DFT results

hexagonal KSrCO3F (P-6m2), same cell size and shape as KCaCO3F
functional: PBE
remark: doubtful
hole conductivity effective mass (directional harmonic mean): 1.746 mₑ

orthorhombic SnSi3C4 (Amm2), [100] axis strained uniaxially by -1.6%
functional: GFN1-xTB (tight binding)
hole conductivity effective mass (directional harmonic mean): 0.895 mₑ
E_strain: 3.393 meV/atom
axial stress under uniaxial loading (tensile positive): -5.830 GPa

Sr2BiTaO6 (Pmm2)
functional: PBEsol
remark: doubtful
hole conductivity effective mass (directional harmonic mean): 1.156 mₑ

monoclinic Sb4SSe3I4 (Pm)
functional: LDA
hole conductivity effective mass (directional harmonic mean): 1.007 mₑ

Cs2AgBiBr6 (Fm-3m)
functional: PBE
hole conductivity effective mass (directional harmonic mean): 0.412 mₑ

TlAlTe2 (I4/mcm)
functional: LDA
remark: doubtful: the gap is so narrow that the bands may be inverted
hole conductivity effective mass (directional harmonic mean): 0.320 mₑ

rhombohedral KGeI3 (R3m)
functional: PBEsol
hole conductivity effective mass (directional harmonic mean): 0.062 mₑ

orthorhombic SnSi2O6 (C222), -1.5% (100) biaxial strain
functional: PW91
remark: doubtful
hole conductivity effective mass (directional harmonic mean): 2.931 mₑ